{"formula": "MoAl4", "sg": "Cm", "xc": "r2SCAN meta-GGA", "density of states within about 0.4 eV of the Fermi energy [states/eV per atom]": 0.330}
{"formula": "A15 Mo3Ge", "sg": "Pm-3n", "case": "W substituting for Mo, 1 in 24", "xc": "r2SCAN meta-GGA", "density of states within about 0.4 eV of the Fermi energy [states/eV per atom]": 0.481}
{"formula": "ZrIr7", "sg": "Fm-3m", "case": "neutral vacant Ir site (next to 12 Ir), iridium-rich, 32 atoms/cell", "xc": "mBEEF", "remark": "doubtful: it includes the strain energy of another functional's geometry", "E_f [eV]": 2.87}
{"formula": "Sc2CrC2", "sg": "C2/m", "xc": "MACE-MPA-0 (machine-learned potential)", "Hill shear modulus [GPa]": 71.73, "Young's modulus E in the Hill approximation [GPa]": 179.8, "highest phonon frequency at q = 0 for the cell used in the calculation [cm^-1]": 677.3, "Poisson's ratio (Hill)": 0.253, "polycrystalline longitudinal sound velocity [km/s]": 7.284, "isotropic aggregate V_S [km/s]": 4.187}
{"formula": "TaCu2Al", "sg": "P4mm", "case": "neutral Al-on-Ta antisite defect, 32-atom supercell", "xc": "r2SCAN meta-GGA", "average outward movement of the atoms coordinating the defect site [Å]": -0.009, "maximum displacement of a host atom from its unrelaxed position [Å]": 0.095}
{"formula": "Sr2MgAu4Ge3", "sg": "P-4m2", "case": "neutral vacant Au site (site 3 of 3), 30-atom supercell", "xc": "GGA-PBEsol", "density of states within about 0.4 eV of the Fermi energy [states/eV per atom]": 0.430}
{"formula": "thortveitite-type Ca2As2O7", "sg": "C2/m", "case": "P substituting for As, 1 in 6", "xc": "HSE06 hybrid DFT", "theoretical widest band gap in the vicinity of the Fermi level [eV]": 5.789, "theoretical energy gap between occupied and unoccupied states [eV]": 5.789}
{"formula": "Y3CuAl5", "sg": "P-62m", "xc": "GGA-PBEsol", "lowest zone-center optical phonon frequency (negative if imaginary) [cm^-1]": 121.4}
{"formula": "KNaAl2Si2", "sg": "P4mm", "case": "neutral vacant Na site, pure-element reservoirs, 48-atom supercell", "xc": "r2SCAN meta-GGA", "E_f [eV]": 0.89}
{"formula": "HfTaV2S8", "sg": "P2/m", "case": "ultrathin sheet, 1 monolayer", "xc": "HLE17", "work function [eV]": 7.53}
{"formula": "Ba2CdTe3", "sg": "Pnma", "case": "neutral Cd vacancy, 48-atom cell, from the pure elements", "xc": "r2SCAN meta-GGA", "E_f [eV]": 2.75}
{"formula": "Ti3Sn", "sg": "Pm-3m", "case": "Sb atom occupying a Sn lattice site, sublattice concentration 1/8", "xc": "SevenNet-0 (machine-learned potential)", "ΔE_sub [eV]": -0.32}
{"formula": "Nb8Mn5Fe3", "sg": "Pm-3m", "xc": "GGA-PBEsol", "isotropic aggregate V_S [km/s]": 2.989, "θ_D^el [K]": 416.0}
{"formula": "TiRh3", "sg": "Pm-3m", "case": "Ru substituting for Ti, 1 in 8", "xc": "HSE06 hybrid DFT", "remark": "doubtful: it includes the strain energy of another functional's geometry", "ΔE_sub [eV]": 3.05}
{"formula": "Rb2RhF6", "sg": "P-3m1", "case": "(11-20) face, 5.9 Å thin film", "xc": "HSE06 hybrid DFT", "largest single-site spin moment (m_max) [μB]": 0.662}
{"formula": "Sc4GeCBi", "sg": "P21/m", "case": "neutral Ge interstitial, 28-atom cell, from the pure elements", "xc": "HSE06 hybrid DFT", "remark": "doubtful: it includes the strain energy of another functional's geometry", "E_f [eV]": 0.59}
{"formula": "Mg3ZnLa4Sn4", "sg": "C2/m", "xc": "GGA-PBEsol", "remark": "doubtful: it relaxed to a cell whose proportions differ from the given one's by over 8%", "theoretical electronic band gap [eV]": 0.00}
{"formula": "V5CAs3", "sg": "P63/mcm", "case": "Mo atom occupying a vanadium lattice site (8-fold site), sublattice concentration 1/20", "xc": "DFT-LDA", "remark": "doubtful: it includes the strain energy of another functional's geometry", "ΔE_sub [eV]": 1.00}
{"formula": "Mg6InGa5", "sg": "C2/m", "xc": "r2SCAN meta-GGA", "shortest interatomic distance d_min [Å]": 2.862}
{"formula": "Mg3Au4Zn", "sg": "P4/mmm", "xc": "GGA-PBEsol", "theoretical electronic band gap [eV]": 0.00}
{"formula": "In2SnTe", "sg": "I-42d", "case": "neutral In-on-Sn antisite defect, 32-atom supercell", "xc": "HSEsol", "remark": "doubtful", "total magnetic moment per cell [μB]": 3}
{"formula": "wolframite-type GaTaO4", "sg": "P2/c", "case": "(001) face, 9.9 Å thin film", "xc": "GGA-PBEsol", "theoretical direct gap E_g,dir [eV]": 2.882}
{"formula": "HfSn3S4Se4", "sg": "Cm", "case": "ultrathin sheet, 1 monolayer", "xc": "r²SCAN+rVV10+SOC", "theoretical direct gap E_g,dir [eV]": 0.886}
{"formula": "Hf2ZnC", "sg": "Cmcm", "case": "(001) face, 6.7 Å thin film", "xc": "r²SCAN+SOC", "work function [eV]": 4.02}